According to DFT (PBEsol), a neutral H interstitial in SrAgAs (P63/mmc) (24-atom cell, from the pure elements) (remark: doubtful) has a formation energy of 0.56 eV.